Simulation summary

compound, space group, system, functional, ΔH_sol(In) [eV], ΔH_sol(In) at saturation [eV], misfit volume of In [Å3]
FeCo3B4, Pm, dilute In solute, DFT (r2SCAN), 3.62, 3.62, 9.0
CuAl2-type FeGe2, -, isolated In solute atom, DFT (r2SCAN), 0.30, 0.30, 7.4
ordered Zr0.5Ti0.5N, R-3m, isolated In solute atom, DFT (r2SCAN), 2.20, 2.20, 1.5